GaP, phosphorus interstitial (P_i), defect charge 0, Cs point symmetry by PBEsol at r²SCAN's lattice => P–P bond length at the defect (64-site supercell, single k-point) 2.148 Å